With r2SCAN+U, we obtain for a configurationally random alloy of CaV0.5Cr1.5O4 [P2_1/c, monoclinic] a mean sizes of spin moments in atomic spheres (Cr) of 2.42 μB and a mean sizes of spin moments in atomic spheres (V) of 1.49 μB.
Calculations on BiNbO4(11-1) [C2/c, monoclinic] (terminated by O (out of BiO), with Bi (out of BiO) and O beneath, from the bulk band edges) with r²SCAN yield an electron affinity of 3.66 eV.